Calculated properties

## Cl2Co, atomically thin sheet, +3.6% biaxial strain in its plane
PBE results
EA: 5.98 eV